Cu4AgIn (space group Cmmm, no. 65); rev-vdW-DF2; computed bandgap energy: 0.00 eV
TeO2 (space group C2), +3% biaxial strain in the (100) plane; DFT-PBEsol (remark: doubtful: it relaxed to a cell whose proportions differ from the given one's by over 8%); εs: 24.1 [experiment: unstrained TeO2 (paratellurite, P41212): static permittivity = 23.44 (single crystal, 300 K)]
Zn4RhNi (space group I4/mmm, no. 139); PET-OMat-S (machine-learned potential); volume per atom: 16.3 Å³/atom
YZn3Al4 (space group P4/mmm); DFT-r2SCAN; heat of formation: -0.27 eV atom⁻¹